At the r²SCAN level, the nearest metal to an H on metal at an O vacancy holding two H (charge 0) in amorphous InGaZnO_x (In/Ga/Zn molar ratio 1/3/6) (remark: such values missed their lab check; a learned potential made the glass; some sites include a lasting rearrangement of the glass) shows a ⁷¹Ga nuclear quadrupole coupling constant C_Q (mean absolute value, 7 sites with Ga in that position) of 18.7 MHz, a magnitude of the weakest ⁷¹Ga NMR quadrupolar coupling C_Q among 7 such Ga sites of 8.4 MHz, a ⁷¹Ga QCC magnitude (C_Q), max. of 7 sites where the metal is Ga of 30.8 MHz and a SD (1σ) of absolute ⁷¹Ga C_Q values (7 Ga sites) of 8.2 MHz. According to harmonic transition-state theory on rev-vdW-DF2, the reaction Si2H6* → 2 SiH3* on Ni/Si-terminated NiSi(111) precovered with 1.9 (EtCp) per nm² (A = 1.54 nm²) (remark: this method missed its lab check on clean surfaces' barriers; the barrier may be far too high, as the top wasn't joined to the reactant; no saddle, as the path falls straight to the products) has a log10(kf/s⁻¹) at 200 °C of 6.5, a log10(kf/s⁻¹) at 300 °C of 7.1, a log10(kf/s⁻¹) at 400 °C of 7.5 and a log10 of the reverse reaction rate per site in s⁻¹ at unit coverages and 300 °C of -3.7. At the r²SCAN+rVV10 level, the etch step (*Ge)2(*GeF)GeF + H(g) → (*Ge)2GeHF + *GeF• (H• breaking the Ge-Ge dimer bond) on fluorine-passivated Ge(100)-2×1 surface with one fluorine atom on each dimer atom (in-plane cell area of 1.28 nm²) (remark: its k-points omit Γ, so the gap may be too wide) shows a highest occupied level of the slab relative to the vacuum level before reaction of -7.30 eV and a lowest unoccupied level of the slab relative to the vacuum level before reaction of -5.94 eV. At the RPBE//r²SCAN+rVV10 level, the reaction O(surface) + H2S(g) → S(surface) + H2O(g) on initially bare rutile GeO2(110), after replacing 2.8 O per nm² by S (cell area 1.07 nm²) (remark: not checked against measurements; sensitive to the slab's thickness) shows a mean reaction energy between zero coverage and this coverage of 0.24 eV and a mean reaction energy between 1.9 nm⁻² and this coverage of 0.40 eV. According to HSE, the Sc-Ta pair (ScHf–TaHf) in monoclinic HfO₂ (space group P2₁/c) (minimum-energy configuration at every charge state) (remark: the supercell may bias an open shell's anisotropy; not checked against measurements) has a P_min (q = -1, EF at VBM), lowest principal value of the elastic dipole tensor Pij (P > 0 for expansion) of -5.1 eV, an elastic dipole tensor, middle principal component, q = -1, EF at VBM, positive if the defect expands the lattice of -3.6 eV and a largest principal elastic dipole component, q = -1, Fermi level referenced to and set at the VBM (positive sign for lattice dilation) of 1.4 eV. According to HSE06 on r²SCAN geometries, an O atom (bonded to 3 In; 2.64 Å from the defect) at an O vacancy (charge +2; the missing O was bonded to 2 In and 1 Ga; nearest metals Ga at 2.0 Å, In at 2.0 Å, In at 2.5 Å, In at 3.4 Å and In at 3.4 Å) in a-In-Ga-O (cation ratio In:Ga = 2:1) (remark: such values missed their lab check; a learned potential made the glass) has a ¹⁷O quadrupole coupling C_Q (eQV_zz/h) of 4.91 MHz. At the r²SCAN on r²SCAN+rVV10 geometries level, an F atom (in F5Mo; bonded to Mo, and to Zn of the surface; F-Mo 2.09 Å, F-surface Zn 1.94 Å) of reacted MoF6 (split into F5MoO (with O from the slab, on Zn) and F (on Zn)) on clean wz-ZnO(101̄0) surface (surface coverage 0.75 nm⁻²) (remark: other products may be lower) shows a ground-state q_Bader(F) of -0.74 e, a Bader charge on F in the core-hole state, including the charge of the hole of -0.02 e and an adsorbate Bader electron gain in the core-hole state (overstates charge transfer) of 0.29. At the r²SCAN+rVV10 level, the reaction Ge-Ge + H2O → Ge-OH + H-Ge of one molecule with one Ge-Ge bond in non-crystalline GeSe (final (product) state at a representative Ge–Ge bond (2.56 Å), attacked Ge environment 1 Se + 2 Ge, leaving Ge environment 1 Se + 3 Ge at 98°, 128° and 132° to the bond) (remark: a learned potential made the glass; the attacked bond doesn't fully break) shows a distance d between the Ge at the site of attack and the leaving Ge of 2.42 Å, a distance between the attacked Ge and the O of the molecule of 1.80 Å, an interatomic distance between the reacting molecule's O and the migrating H of 3.16 Å and an interatomic distance between the departing Ge and the migrating H of 1.58 Å. According to rev-vdW-DF2, the band of the antisymmetric Si-O stretch of O bonded to two Si (one mode per cell) at the reacting site after the step O-SiMe3* + SiH2Cl2 → O-SiH2Cl* + SiMe3Cl (earlier: SiMe3(NMe2) binds at O-H and loses NMe2 as HNMe2) on α-cristobalite SiO2(101) with 4.9 single silanols per nm² (1.6 nm² cell) (remark: not checked against measurements; the product may have lower forms) has a surface-normal component of the infrared intensity per cell of 280 km/mol. According to HSE, N substituting for O near the a-Al₂O₃/a-InGa₃Zn₂O₈ interface (layer: amorphous InGa₃Zn₂O₈, distance from interface 1: 1.1 Å, bonded atoms: 2 Ga + 1 In) (remark: one site in one model) has a total spin magnetisation in charge state +3 of 2 μ_B, a shortest bond length of the N atom, to O, charge state +3 of 1.222 Å, an intrinsic atomic orbital charge, N atom, q = +3 of -0.10 e and a largest atomic Hirshfeld spin population, on N, charge state +3 of 1.04 μ_B. According to GGA-PBEsol, a single Ge adatom on Ir(100) (remark: not checked against measurements) has a ΔE_ads from the free atom (negative = exothermic) of -6.472 eV. At the rev-vdW-DF2 level, the reaction Cu(P(CH3)3)(acac)* → Cu(CH3C(O)CHC(CH2)O)(P(CH3)3)* + H* on Al-terminated θ-CuAl2(001) precovered with 5.5 C2H5 per nm² (1.83 nm² cell, acac: acetylacetonate) (remark: the surface itself rearranges; the layer rearranges into a higher form than its reference, and a lower one may exist) shows a C-H separation at the saddle point for the dissociating bond of 1.60 Å, a magnitude of the TS imaginary frequency with the slab atoms held fixed of 1220 cm-1, a net Bader charge of the adsorbate at the transition state of -3.25 e and a ZPE correction to the forward barrier of -0.14 eV.